Calculated properties

With RPBE//rev-vdW-DF2, we obtain for the dissociation of adsorbed MoOF4 into adsorbed MoF4 and O on NH-precovered Mo(110) (10.7 NH per nm²) (cell cross-section 1.12 nm^2) (remark: the barrier may be too high, as the path starts above the reactants' lowest state; the layer rearranges into a higher form than its reference, and a lower one may exist; no saddle, and the path may rise further) an E_max(proposed path) − E(adsorbed reactant) of 0.95 eV and an apparent activation energy along the proposed path, relative to the reactant in the gas phase of 0.24 eV.